We ran r2SCAN meta-GGA on BaRu2C2 (space group #139) (remark: without LO-TO splitting) and found that its top zone-centre optical mode is 521 1/cm.
We ran GGA-PBEsol on Cs2TiCl4Br2 (space group #12) (remark: without LO-TO splitting) and found that its top zone-centre optical mode is 322 1/cm.
We ran GGA-PBEsol on In2Ga2NSb3 (space group #156) (+3.6% shear strain between [11-20] and [0001]) (remark: without LO-TO splitting) and found that its top zone-centre optical mode is 499 1/cm.
When Ti3SiGe4 (space group #38) (on the lattice of Sn3SiGe4) is calculated with GGA-PBEsol (remark: without LO-TO splitting), the top zone-centre optical mode is 315 1/cm.